DFT results

Compound  Case  Theory  Remark  net Bader charge of the reacting O atom at the TS [e]  net Bader charge of the reacting Ru atom at the TS [e]  net Bader charge of the reacting C atom at the TS [e]
methylated a-SiO2 representing SiOCH, with surface densities of 2.8 nm⁻² for Si-CH3 and 1.4 nm⁻² for OH  reaction Ru(tmm)(CO)3 → Ru(tmm)(CO)2* + CO (Ru(tmm)(CO)3 = tricarbonyl(trimethylenemethane)ruthenium) at a full inhibitor layer of butylphosphonic acid (bound by BuPO3H2 + OH* → PC4H10O3* + H2O; 0.7 per nm²), 1.45 nm² periodic slab model  r2SCAN+rVV10  one patch of a glass that a learned potential made; the slab may have a lower form  -1.67  0.85  1.18